Simulation summary

Q: What does HSE06 on r2SCAN geometries give for a Ga atom (bonded to 4 O at 1.84 to 1.88 Å) in underdense amorphous InGaZnO4 of density 5.53 g/cm³ (undefected host, quenched structure no. 6) (remark: such values missed their lab check; a learned potential made the glass)?
A: The quadrupole coupling C_Q of ⁷¹Ga is -14.1 MHz.